Calculated properties

At the PBE+rVV10L level, a (100)-oriented TiAl3-type VPd₃ surface (7.6 Å thick) shows a total magnetic moment per atom of 0.24 μB per atom.
At the DFT-r2SCAN level, a sheet of TiWTe3S (remark: doubtful) shows a vacuum work function of 4.98 eV.